Calculated properties

| crystal | system | theory | remark | sixth-to-top-layer segregation energy, site H evolved as ½ H2 (negative = favourable) [eV] |
|---|---|---|---|---|
| H/Ge(110) | neutral S atom on Ge's site, cell cross-section 1.36 nm² parallel to the surface | HSE06-D3(BJ)//r2SCAN+rVV10 | r2SCAN+rVV10 missed its lab check; its electronic state is in doubt | -1.31 |